Computed values

GGA-PBEsol gives the Σ3 (55-1)/(117)[1-10] asymmetric tilt grain boundary in diamond-cubic Ge (remark: not checked against measurements; may depend on the cell's size) an interfacial energy of the grain boundary of 0.369 J/m². rev-vdW-DF2 gives a single Ir adatom on clean NiAl(110) (remark: the same calculation in r2SCAN+rVV10 missed its lab check on barriers) a minimum activation energy for surface diffusion by hopping of 0.662 eV. rev-vdW-DF2 gives the reaction CHC* → CH* + C* on Al/Sc-terminated Al3Sc(111) (remark: not checked against measurements; an adsorbed atom has sunk below the surface) an energy of reaction with all species adsorbed separately of -0.34 eV. r2SCAN+rVV10 gives Gd-doped, O-deficient tetragonal HfO<sub>2</sub> (P42/nmc) with Gd on 6.25% of cation sites and compensating vacancies on 1.56% of O sites (epitaxial constraint: polar phase (001), biaxial strain 0%, orientation of lowest energy for this phase, 1 SQS, Hf<sub>30</sub>Gd<sub>2</sub>O<sub>63</sub>) (remark: not checked against measurements; the tetragonal cell is distorted, and is tetragonal only on average) a shortest cell edge in the pseudocubic setting of 5.036 Å, a b<sub>pc</sub> (a<sub>pc</sub> ≤ b<sub>pc</sub> ≤ c<sub>pc</sub>) of 5.092 Å and a longest pseudocubic lattice constant of 5.251 Å.